CuHg2GaSe4 [I-42m], (102) surface; r2SCAN meta-GGA; surface energy γ: 0.30 J m⁻²
CdZnGe2P4 [I-4], (102) surface; r2SCAN meta-GGA; surface energy γ: 0.82 J m⁻²
BaPt2 [Fd-3m], (100) surface; r2SCAN meta-GGA; surface energy γ: 0.94 J m⁻²
Mg2WO5 [Cmcm], (010) facet; r2SCAN meta-GGA; surface energy γ: 0.75 J m⁻²
Ag2GeTeS2 [Imm2], (100) facet; r2SCAN+rVV10; surface energy γ: 0.41 J m⁻²
La4ZrN4 [R-3m], (10-14) facet; r2SCAN meta-GGA (remark: perhaps lowered by a distortion); surface energy γ: 0.72 J m⁻²
Zr3AsN [Cmcm], (010) surface; r2SCAN meta-GGA; surface energy γ: 1.67 J m⁻²
Y2Ni4Ga3 [Cmce], (111) facet, spin-unpolarized; r2SCAN meta-GGA; surface energy γ: 1.45 J m⁻²
AlV2O4 [Fd-3m], (001) surface; r2SCAN meta-GGA; surface energy γ: 1.96 J m⁻²
TiV4W [F-43m], (311) facet; r2SCAN meta-GGA; surface energy γ: 2.65 J m⁻²
Ra2Ta2O7 [Cmcm], (010) facet; r2SCAN meta-GGA; surface energy γ: 0.33 J m⁻²
PdP2 [C2/c], (10-1) surface; r2SCAN meta-GGA; surface energy γ: 1.29 J m⁻²